Simulation summary

compound	space group	system	theory	result	measured
CuLa3S7Si	#173	-	r2SCAN+rVV10	calculated band gap 2.0 eV	-
NiSc2Si(100) surface	#11	treated as non-magnetic	r2SCAN+rVV10	workfunction 3.3 eV	-
Hf2Al4C5	R-3m	-	PBEsol	crystal density 6.77 g cm⁻³; energy above the convex hull of competing phases 28 meV per atom; DOS at E_F 0.18 per eV per atom	-
O9P3Sc	#2	-	HSE06	calculated E_g (direct) 7.55 eV	-
high-temperature BaO3Si	-	gallium replacing silicon (Ga_{Si})	the study of a defect (r2SCAN, against HSE06's band edges, with one trapped carrier's self-interaction removed)	defect formation energy at mid-gap under the most favorable growth conditions 0.50 eV	-
AlCr4Te8	#216	-	r2SCAN	maximum local moment m_max 3.13 μ_B; μ_0M_s 0.36 T; absolute value of the spin polarization at E_F 60 %; energy gain of the FM state over the most stable alternative spin configuration 8 meV per magnetic atom	-
spinel CdFe2O4	-	-	HSE06	V/N 12 Å^3/atom	-
O8PbSe8Zr7	#146	treated as non-magnetic	r2SCANh	crystal density 6.49 g cm⁻³	-
BiLuO4	#13	-	HSE06	calculated E_g (direct) 2.06 eV	-
perovskite NaO3Sb	-	-	r2SCAN+rVV10	crystal density 5.71 g cm⁻³; energy above the convex hull of competing phases 35 meV per atom; energy of cohesion 4.27 eV per atom	NaO3Sb (brizziite, R-3): density = 4.95 g/cm³ (calculated from X-ray cell)
Ag8Zn4MnSc3F28	Pm	-	r2SCANh	V/N 14 Å^3/atom	-
antiperovskite BPbSc3	-	-	r2SCAN+rVV10	crystal density 5.80 g cm⁻³; energy above the convex hull of competing phases -33 meV per atom; energy of cohesion 5.04 eV per atom; DOS at E_F 0.22 per eV per atom	-
AsGeIr	#14	-	r2SCAN	ΔH_f -0.4 eV per atom	-
La6MoO12	#148	-	r2SCAN+rVV10	compression modulus 134 GPa	-
As2CaFe2O9	#62	-	r2SCAN+U	ΔH_f -1.9 eV per atom	-
Hf2S3	C2/m	-	r2SCAN+rVV10	compression modulus 95 GPa	-
Al2O4Sr	#14	-	r2SCAN	rigidity modulus 47 GPa; E 121 GPa	-
CuNi3O6	#146	neutral missing oxygen atom (v_{O})	r2SCAN	change in total cell magnetization due to one vacancy 2 μ_B	-
Na5Hf2F13	C2/m	-	G0W0 from r2SCAN	calculated minimum direct gap minus fundamental gap from G0W0, excluding exciton binding 0.02 eV	-
Ag5Al4(11-2) surface	#2	-	r2SCAN	workfunction 4.6 eV	-
Sn4Y5	#62	-	r2SCAN	magnetic moment 0.0 Bohr magnetons per atom	-
Mo3NaTe3(10-10) surface	#176	-	r2SCAN+rVV10	workfunction 3.6 eV	-
cubic O3SrTi	-	-	r2SCAN	elongation of the Wulff polyhedron 1; flatness of the equilibrium crystal shape 1; relative area of the most exposed facet family in the Wulff construction 45 %; weighted surface energy of the Wulff shape 1.244 J/m^2; formation energy at a particle size of 5 nm -3.340 eV per atom; degree of sphericity of the equilibrium crystal habit 0.98	-
kawazulite (Bi2SeTe2)	-	-	HSE06	calculated band gap 0.7 eV	band gap = 0.3 eV (n-type)